YCoMn (Pmma) | r²SCAN | volume 17.3 Å³ per atom
YGa3 (I4/mmm) | PET-OMat-S (machine-learned potential) | volume 20.0 Å³ per atom